1. a free-standing (001) film of 6 cation layers cut from monoclinic (P21/c) HfO2, 2×1 cell, bare, doped with 2 Gd for Hf and 1 O vacancy per 53 Å² cell, dopants in the outermost cation layer: one-shot HSE06 on r2SCAN+rVV10 orbitals and geometries (remark: not checked against measurements; includes a lasting rearrangement of the host) solution energy (taking up bixbyite Gd2O3 and giving off monoclinic HfO2) -0.242 eV per Gd
2. a free-standing (-111) film of 6 cation layers cut from monoclinic (P21/c) ZrO2, bare, doped with 2 Gd for Zr and 1 O vacancy per 44 Å² cell, dopants in the outermost cation layer: LDA on r2SCAN+rVV10 geometries (remark: not checked against measurements) solution energy (taking up bixbyite Gd2O3 and giving off monoclinic ZrO2) -0.430 eV per Gd, change on doping in the vacuum-level step (face near the dopants minus far face) -1.04 eV